Calculated properties

An O atom (of a hydroxyl; neighbours Ga at 2.05 Å (which has 5 O), In at 2.25 Å (3 O), In at 2.28 Å (6 O); H at 1.021 Å; 1.02 Å from the defect) at interstitial H (charge -1; as a hydroxyl; nearest metals Ga at 2.3 Å, Ga at 2.5 Å, In at 2.6 Å, In at 3.1 Å and In at 3.2 Å) in amorphous oxide with a metal composition of In:Ga:Zn = 3:2:1 was studied in HSE06 ΔSCF on r2SCAN geometries (remark: a learned potential made the glass; metals trap two of the electrons, and in HSE06 such forms are almost never as stable as charge +1; includes a lasting rearrangement of the glass; without the cell's charged background, about 0.2 eV higher per unit of positive charge), where its O 1s BE shift vs. mean O BE of the defect-free film equals 0.53 eV.
The O_i-Ti_Ga complex in monoclinic gallium oxide (charge +1, on the Ga site with 6 O at 1.94 to 2.07 Å and the O site with 3 Ga at 1.84 to 1.94 Å, atom: O with 1 O at 1.50 Å, 1 Ti at 2.00 Å and 1 Ga at 2.08 Å, part of the defect) was studied in HSE06 ΔSCF on r2SCAN geometries (remark: such values missed their lab check), where its O 1s binding energy minus its site-averaged value in the defect-free lattice equals 2.36 eV.
Within r2SCAN ΔSCF, an O atom (neighbours Ga at 1.91 Å (which has 4 O), Ga at 1.94 Å (4 O), Zn at 2.04 Å (4 O), In at 2.28 Å (5 O); 3.13 Å from the defect) at an O vacancy holding one H (charge +1; as H on metal; the missing O was bonded to 2 In and 2 Zn; nearest metals In at 1.9 Å, Zn at 2.0 Å, Zn at 2.2 Å, In at 3.0 Å and Ga at 3.0 Å) in amorphous oxide with a metal composition of In:Ga:Zn = 1:1:4 (remark: not checked against measurements; a learned potential made the glass; without the cell's charged background, about 0.2 eV higher per unit of positive charge) is found to have an O 1s BE shift vs. mean O BE of the defect-free film of 0.80 eV.
An O atom (bonded to 2 Al at 1.84 to 2.01 Å and 2 In at 2.06 to 2.29 Å; 4.4 Å from the defect's centre; 0.6 Å into the amorphous In3GaZn2O8 from the interface) at an O vacancy (charge +2; 1.2 Å into the amorphous Al2O3 from the interface) in a stack of amorphous Al2O3 on amorphous In3GaZn2O8 was studied in HSE06 ΔSCF (remark: atoms' shifts narrowly missed their lab check; one small model of the interface; includes a wider rearrangement of the stack), where its O 1s core-electron binding energy shift (ΔCEBE), zeroed at the interior average of the amorphous In3GaZn2O8 film without the defect equals 0.91 eV.